Simulation summary

formula & space group & system & functional & remark & result \\
\hline
zincblende InP & - & $\mathrm{Ge_{P}}$, charge -1 & r2SCAN & such values missed their lab check, which had only other elements; one k-point can split like atoms by about 0.3 eV & initial-state In 3d core-level binding-energy shift relative to the perfect crystal, averaged over 4 atoms 2.6 Å from the defect center -0.63 eV; initial-state P 2p core-level binding-energy shift relative to the perfect crystal, averaged over 12 atoms 4.2 Å from the defect center -0.28 eV \\
bixbyite In2O3 & Ia-3 & Si on In's site next to Si on In's site, charge +2, on the In site with 6 O at 2.13 to 2.23 Å & r2SCAN & such values missed their lab check, which had only other elements & initial-state In 3d core-level binding energy shift relative to the pristine crystal for an atom 4.5 Å from the defect center 0.37 eV; initial-state In 3d core-level binding energy shift relative to the pristine crystal for an atom 5.2 Å from the defect center 0.27 eV \\